{"compound": "IGZO", "space_group": "#10", "system": "indium vacancy (V_In), Ga and Zn ordered in rows, charge -2, spin 1/2, on the In site with 6 O at a mean 2.19 Å, about Cs symmetry, nucleus: In with 6 O at 2.09 to 2.26 Å, 2.23 Å from the atom with the most spin, mean of 2 alike", "method": "HSE06", "remark": "the isotropic part lacks core polarization", "indium-115 isotropic HFC constant [MHz]": -76.3, "axial hyperfine parameter b for indium-115 (with A∥ = a + 2b) [MHz]": -2.11}
{"compound": "c-indium oxide", "system": "fluorine–nitrogen complex (F_O–N_O), charge +1, spin 1/2, about C1 symmetry, nucleus: In with 5 O at 2.17 to 2.21 Å and 1 N at 2.21 Å, 2.21 Å from the atom with the most spin", "method": "HSE06", "remark": "the isotropic part lacks core polarization", "indium-115 isotropic HFC constant [MHz]": -155, "axial hyperfine parameter b for indium-115 (with A∥ = a + 2b) [MHz]": -2.36}